First-principles data

- orthorhombic Al<sub>2</sub>InN<sub>3</sub> (Cmc2<sub>1</sub>, No. 36), carbon replacing nitrogen (C<sub>N</sub>) (3-fold site), site fraction 1/18: PBE0+D3(BJ)-ATM calculated occupied-unoccupied gap 1.629 eV, total spin magnetic moment of the cell 1 μB, maximum site-projected spin moment 0.376 μB
- tetragonal Hf<sub>3</sub>CrN<sub>4</sub> (P4/mmm, No. 123): vdW-DF2 N(E) within ~0.4 eV of E<sub>F</sub> 0.332 states/eV per atom, spin polarization near the Fermi level 13.58 %, maximum site-projected spin moment 2.819 μB
- (11-20) trigonal ScInAlN<sub>3</sub> surface (P3m1, No. 156), thickness t = 7.8 Å: PBEsol electron affinity (EA) 3.8 eV
- (100) tetragonal TaPO<sub>5</sub> surface (P4/nmm, No. 129), thickness t = 16.2 Å: PET-MAD-S 1.6 (machine-learned potential) surface energy per unit area 1.5 J/m^2
- (010) orthorhombic TiCrO<sub>4</sub> surface (Cmmm, No. 65), thickness t = 6.5 Å: PBE total magnetic moment per atom 0.3 μB/atom
- monoclinic InGaAlAs<sub>3</sub> (Pm, No. 6): PET-OMat-S (machine-learned potential) bulk modulus B<sub>0</sub> 57 GPa
- MgF2 (Imma), Cu substituting for Mg, 1 in 8: PBE total spin magnetic moment of the cell 1 μB, maximum site-projected spin moment 0.742 μB
- monoclinic WMo<sub>2</sub>S<sub>3</sub>Se<sub>3</sub> (Cm, No. 8): PBE+D3(BJ) cell volume per atom 19 Å³ per atom